Compound & Case & Method & Remark & Result \\
\hline
non-crystalline SiO$_2$ with 4.1 surface OH groups per square nanometer & reaction O-H* + Hf(MeCp)2Me2 → O-Hf(MeCp)2Me* + CH4 (Hf(MeCp)2Me2 = dimethylbis(methylcyclopentadienyl)hafnium) at a full inhibitor layer of bis(dimethylamino)dimethylsilane (bound by SiMe2(NMe2)2 + H* → SiC4H12N* + C2H7N; 2.1 per nm²), A = 1.45 nm², P = 10 Pa & transition-state theory on rev-vdW-DF2//r²SCAN+rVV10 & not checked against measurements; one patch of a glass that a learned potential made; the slab has a lower form; with estimated vibrations & activation energy of the reaction from the adsorbed state, from the local Arrhenius slope at 250 °C 1.69 eV; log10 k$_{fwd}$ (k$_{fwd}$ in s⁻¹, adsorbed reactant) at 250 °C -4.9; log10 k$_r$ (reverse reaction, k$_r$ in s⁻¹) at 250 °C -5.2; log10 of the reactive sticking coefficient at 250 °C -16.4 \\
Cu$_2$O(100) with 5.6×10¹⁴ cm⁻² bridging OH (copper native oxide model) & reaction Ru(EtCp)2 → C14H17Ru* + H* (by C-H scission, and then H2O leaves to the gas; Ru(EtCp)2 = bis(ethylcyclopentadienyl)ruthenium) at a full inhibitor layer of acetylacetone (enol) (bound by Hacac + OH* → C5H7O2* + H2O; 2.8 per nm²), less one molecule per cell,, A = 1.43 nm², P = 10 Pa & transition-state theory on optB88-vdW//r²SCAN+rVV10 & not checked against measurements; with estimated vibrations & activation energy of the reaction from the adsorbed state, from the local Arrhenius slope at 250 °C 1.41 eV; log10 k$_{fwd}$ (k$_{fwd}$ in s⁻¹, adsorbed reactant) at 250 °C -0.1; log10 k$_r$ (reverse reaction, k$_r$ in s⁻¹) at 250 °C 5.1; log10 of the reactive sticking coefficient at 250 °C -8.8 \\
amorphous TiO2 with 4.1 OH per nm² & reaction O-H* + MoO2Cl2 → O-MoO2Cl* + HCl at a full inhibitor layer of trimethoxy(propyl)silane (bound by Si(nPr)(OMe)3 + H* → SiC5H13O2* + CH4O; 2.0 per nm²), less one molecule per cell,, 1.46 nm² cell, gas at 10 Pa & transition-state theory on ωB97M-V//r²SCAN+rVV10 & not checked against measurements; one patch of a glass that a learned potential made; with estimated vibrations & activation energy of the reaction from the adsorbed state, from the local Arrhenius slope at 400 °C 1.17 eV; log10 k$_{fwd}$ (k$_{fwd}$ in s⁻¹, adsorbed reactant) at 400 °C 4.1; log10 k$_r$ (reverse reaction, k$_r$ in s⁻¹) at 400 °C 9.5; Arrhenius activation energy for desorption of the gaseous product at 400 °C 0.32 eV; base-10 logarithm of the product desorption rate constant in s⁻¹ at 400 °C 12.6; log10 of the reactive sticking coefficient at 400 °C -3.7 \\
clean Mo(110) surface & reaction MoCl5 → MoCl4* + Cl* at a full inhibitor layer of butylphosphonic acid (bound by BuPO3H2 → PC4H10O3* + ½ H2; 5.9 per nm²), less one molecule per cell,, A = 1.54 nm², P = 10 Pa & transition-state theory on rev-vdW-DF2//r²SCAN+rVV10 & not checked against measurements; an unconfirmed saddle; each molecule is taken to wait as the bound ion; the adsorbed precursor is ionized, so this holds only at about one per cell; the inhibitors move aside, over an unknown barrier; the reference layer relaxed to a lower form; with estimated vibrations & activation energy of the reaction from the adsorbed state, from the local Arrhenius slope at 400 °C 1.46 eV; log10 k$_{fwd}$ (k$_{fwd}$ in s⁻¹, adsorbed reactant) at 400 °C 1.1; log10 of forward reaction events per site per second at 400 °C, disregarding the reverse reaction 0.7 \\
clean Ru(0001) surface & reaction RuO4 → RuO3* + O* at a full inhibitor layer of N,N-dimethylaniline (bound by PhNMe2 → C8H10N* + ½ H2; 1.9 per nm²), A = 1.57 nm², P = 10 Pa & transition-state theory on r²SCAN+rVV10 & not checked against measurements; from a constrained structure, not a true saddle; other bonds change too; the inhibitors move aside, over an unknown barrier; with estimated vibrations & activation energy of the reaction from the adsorbed state, from the local Arrhenius slope at 250 °C 0.07 eV; log10 of the first-order pre-exponential factor for reaction of the adsorbed species in s⁻¹ at 250 °C 13.2; log10 k$_{fwd}$ (k$_{fwd}$ in s⁻¹, adsorbed reactant) at 250 °C 12.5; log10 k$_r$ (reverse reaction, k$_r$ in s⁻¹) at 250 °C -1.2; log10 of the reactive sticking coefficient at 250 °C 0.0 \\
non-crystalline HfO$_2$ with 6.7 surface OH groups per square nanometer & reaction Hf(NMe2)4 → HfC8H24N4(H)* (in which the surface's O-H bond parts, with what it took from the surface in brackets; Hf(NMe2)4 = tetrakis(dimethylamido)hafnium) at a full inhibitor layer of trichloro(propyl)silane (bound by Si(nPr)Cl3 + H* → SiC3H7Cl2* + HCl; 2.5 per nm²), A = 1.19 nm², P = 10 Pa & transition-state theory on HSE06-D3(BJ)//r²SCAN+rVV10 & not checked against measurements; one patch of a glass that a learned potential made; with estimated vibrations & activation energy of the reaction from the adsorbed state, from the local Arrhenius slope at 250 °C 0.54 eV; log10 k$_{fwd}$ (k$_{fwd}$ in s⁻¹, adsorbed reactant) at 250 °C 4.3; log10 of forward reaction events per site per second at 250 °C, disregarding the reverse reaction -3.9 \\
(0001) surface of wurtzite CoO bearing 5.7 bridging OH groups per square nanometre, representing cobalt native oxide & reaction Ru(EtCp)2 → C14H17Ru* + H* (by C-H scission; Ru(EtCp)2 = bis(ethylcyclopentadienyl)ruthenium) at a full inhibitor layer of aniline (bound by aniline + OH* → C6H6N* + H2O; 3.6 per nm²), A = 1.40 nm², P = 10 Pa & transition-state theory on optB88-vdW//r²SCAN+rVV10 & not checked against measurements; an unconfirmed saddle; this method nearly closes the oxide's gap; with estimated vibrations & activation energy of the reaction from the adsorbed state, from the local Arrhenius slope at 250 °C 1.58 eV; log10 k$_{fwd}$ (k$_{fwd}$ in s⁻¹, adsorbed reactant) at 250 °C -2.1; log10 of forward reaction events per site per second at 250 °C, disregarding the reverse reaction -8.0 \\
clean Co(0001) surface & reaction [C6H5N]H* + MoO2Cl2 → [C6H5N]MoO2Cl* + HCl at a full inhibitor layer of aniline (bound by aniline → C6H6N* + ½ H2; 2.0 per nm²), A = 1.47 nm², P = 10 Pa & transition-state theory on r²SCAN+rVV10 & not checked against measurements; from a constrained structure, not a true saddle; with estimated vibrations & activation energy of the reaction from the adsorbed state, from the local Arrhenius slope at 400 °C 1.04 eV; log10 of the first-order pre-exponential factor for reaction of the adsorbed species in s⁻¹ at 400 °C 13.2; log10 k$_{fwd}$ (k$_{fwd}$ in s⁻¹, adsorbed reactant) at 400 °C 5.4; log10 k$_r$ (reverse reaction, k$_r$ in s⁻¹) at 400 °C 1.7; log10 of the reactive sticking coefficient at 400 °C 0.0 \\